Simulation summary

Within HSE06 + spin-orbit coupling, monoclinic Bi2Ge3S6 (C2/m, No. 12) is found to have an intrinsic carrier density at room temperature of 2.9e+15 cm^-3, an intrinsic carrier density at 600 K of 5.4e+17 cm^-3 and an intrinsic carrier density at 900 K of 4.9e+18 cm^-3.

orthorhombic SnAg2TeS2 (Imm2, No. 44) was studied in HSE06 + spin-orbit coupling, where its intrinsic carrier density at 600 K equals 1.9e+15 cm^-3 and its intrinsic carrier density at 900 K equals 8.7e+16 cm^-3.

Within HSE06 + spin-orbit coupling, hexagonal PtMg2Si (P63/mmc, No. 194) is found to have an intrinsic carrier density at room temperature of 2.9e+21 cm^-3, an intrinsic carrier density at 600 K of 2.9e+21 cm^-3 and an intrinsic carrier density at 900 K of 3e+21 cm^-3.

Within HSE06, rhombohedral NdKTe2 (R-3m, No. 166) is found to have an intrinsic carrier density at 900 K of 1.1e+15 cm^-3.

tetragonal PbCsBr3 (P4/mbm, No. 127) was studied in r2SCAN + spin-orbit coupling, where its intrinsic carrier density at 600 K equals 1.8e+14 cm^-3 and its intrinsic carrier density at 900 K equals 1.3e+16 cm^-3.

Within HSE06, half-Heusler PbAuDy is found to have an intrinsic carrier density at room temperature of 4.6e+18 cm^-3, an intrinsic carrier density at 600 K of 2.8e+19 cm^-3 and an intrinsic carrier density at 900 K of 6.5e+19 cm^-3.

Ca4BiNTe (Cmcm) was studied in r2SCAN + spin-orbit coupling (remark: The undoped crystal's own electrons and holes change the coefficient by 10 μV/K or more up to 10¹⁸ per cm³ at 900 K, and the second set's often at heavier doping and lower temperature too. Those values hang on the gap, and on giving electrons and holes the same relaxation time. r2SCAN usually makes a gap too narrow. HSE06 gives these bands a gap of 0.87 eV), where its intrinsic carrier density at room temperature equals 4.4e+13 cm^-3, its intrinsic carrier density at 600 K equals 4.7e+16 cm^-3 and its intrinsic carrier density at 900 K equals 6.9e+17 cm^-3.

Within r2SCAN + spin-orbit coupling, Rb2LiAlBi2 (Ibam) (remark: The undoped crystal's own electrons and holes change the coefficient by 10 μV/K or more up to 10¹⁸ per cm³ at 600 K and up to 10¹⁹ at 900 K, and the second set's often at heavier doping and lower temperature too. Those values hang on the gap, and on giving electrons and holes the same relaxation time. r2SCAN usually makes a gap too narrow. HSE06 gives these bands a gap of 0.55 eV) is found to have an intrinsic carrier density at room temperature of 9.7e+13 cm^-3, an intrinsic carrier density at 600 K of 1.1e+17 cm^-3 and an intrinsic carrier density at 900 K of 2.2e+18 cm^-3.

Within r2SCAN + spin-orbit coupling, orthorhombic HfSc2S5 (Cmcm, No. 63) is found to have an intrinsic carrier density at 900 K of 3.1e+15 cm^-3.

Within r2SCAN + spin-orbit coupling, SnO (Pmn21) is found to have an intrinsic carrier density at 900 K of 3.4e+15 cm^-3.

BaSr2CaSb2O (I4mm) was studied in r2SCAN + spin-orbit coupling (remark: The undoped crystal's own electrons and holes change the coefficient by 10 μV/K or more up to 10¹⁸ per cm³ at 900 K, and the second set's often at heavier doping and lower temperature too. Those values hang on the gap, and on giving electrons and holes the same relaxation time. r2SCAN usually makes a gap too narrow. HSE06 gives these bands a gap of 1.27 eV), where its intrinsic carrier density at 600 K equals 9.8e+14 cm^-3 and its intrinsic carrier density at 900 K equals 6e+16 cm^-3.

Within r2SCAN + spin-orbit coupling, tetragonal GaCd2CuSe4 (I-42m, No. 121) (remark: The undoped crystal's own electrons and holes change the coefficient by 10 μV/K or more up to 10¹⁸ per cm³ at 600 K and up to 10¹⁹ at 900 K, and the second set's often at heavier doping and lower temperature too. Those values, of which some even have their sign reversed, hang on the gap, and on giving electrons and holes the same relaxation time. r2SCAN usually makes a gap too narrow. HSE06 gives these bands a gap of 1.29 eV) is found to have an intrinsic carrier density at room temperature of 9.7e+13 cm^-3, an intrinsic carrier density at 600 K of 8e+16 cm^-3 and an intrinsic carrier density at 900 K of 1.1e+18 cm^-3.

orthorhombic Sn7GeO16 (Immm, No. 71) was studied in r2SCAN + spin-orbit coupling, where its intrinsic carrier density at 900 K equals 8.3e+14 cm^-3.

Pb3SnTe4 (Pm-3m) was studied in HSE06 + spin-orbit coupling, where its intrinsic carrier density at room temperature equals 4.1e+18 cm^-3, its intrinsic carrier density at 600 K equals 9.2e+18 cm^-3 and its intrinsic carrier density at 900 K equals 1.9e+19 cm^-3.

spinel Zr3N4 was studied in HSE06 + spin-orbit coupling, where its intrinsic carrier density at 900 K equals 7.6e+15 cm^-3.

Within HSE06 + spin-orbit coupling, rhombohedral CaSr8P6 (R-3, No. 148) is found to have an intrinsic carrier density at 600 K of 3.2e+14 cm^-3 and an intrinsic carrier density at 900 K of 3.4e+16 cm^-3.

tetragonal Al2AsP (P-4m2, No. 115) was studied in r2SCAN + spin-orbit coupling, where its intrinsic carrier density at 900 K equals 3.9e+15 cm^-3.

Within r2SCAN + spin-orbit coupling, ZnGa2Te2S2 (P1) is found to have an intrinsic carrier density at 900 K of 8.4e+14 cm^-3.

Within r2SCAN + spin-orbit coupling, B1 LaN (remark: The undoped crystal's own electrons and holes change the coefficient by 10 μV/K or more up to 10¹⁹ per cm³ at 300 K, up to 10²⁰ at 600 K and up to 10²⁰ at 900 K, and the second set's often at heavier doping and lower temperature too. Those values, of which some even have their sign reversed, hang on the gap, and on giving electrons and holes the same relaxation time. r2SCAN usually makes a gap too narrow. HSE06 gives these bands a gap of 0.65 eV) is found to have an intrinsic carrier density at room temperature of 2.3e+18 cm^-3, an intrinsic carrier density at 600 K of 2.3e+19 cm^-3 and an intrinsic carrier density at 900 K of 6.9e+19 cm^-3.

orthorhombic PtPdS2 (Pmmm, No. 47) was studied in r2SCAN + spin-orbit coupling (remark: The undoped crystal's own electrons and holes change the coefficient by 10 μV/K or more up to 10¹⁹ per cm³ at 300 K, up to 10²⁰ at 600 K and up to 10²⁰ at 900 K, and the second set's often at heavier doping and lower temperature too. Those values hang on the gap, and on giving electrons and holes the same relaxation time. r2SCAN usually makes a gap too narrow. HSE06 gives these bands a gap of 0.96 eV), where its intrinsic carrier density at room temperature equals 1.2e+18 cm^-3, its intrinsic carrier density at 600 K equals 2e+19 cm^-3 and its intrinsic carrier density at 900 K equals 7.2e+19 cm^-3.

Within HSE06 + spin-orbit coupling, tetragonal Cu3AsO4 (I-42m, No. 121) is found to have an intrinsic carrier density at room temperature of 2e+16 cm^-3, an intrinsic carrier density at 600 K of 3.1e+18 cm^-3 and an intrinsic carrier density at 900 K of 2.1e+19 cm^-3.

Within HSE06 + spin-orbit coupling, tetragonal Ta2SnSrO7 (I-4m2, No. 119) is found to have an intrinsic carrier density at 900 K of 3e+16 cm^-3.

monoclinic As2P (C2/m, No. 12) was studied in HSE06 + spin-orbit coupling, where its intrinsic carrier density at 900 K equals 1.2e+16 cm^-3.

Within r2SCAN + spin-orbit coupling, monoclinic HgAgSbSe2 (P21/m, No. 11) (remark: The undoped crystal's own electrons and holes change the coefficient by 10 μV/K or more up to 10¹⁸ per cm³ at 300 K, up to 10¹⁹ at 600 K and up to 10²⁰ at 900 K, and the second set's often at heavier doping and lower temperature too. Those values, of which some even have their sign reversed, hang on the gap, and on giving electrons and holes the same relaxation time. r2SCAN usually makes a gap too narrow. HSE06 gives these bands a gap of 0.33 eV) is found to have an intrinsic carrier density at room temperature of 2e+17 cm^-3, an intrinsic carrier density at 600 K of 7.2e+18 cm^-3 and an intrinsic carrier density at 900 K of 3.6e+19 cm^-3.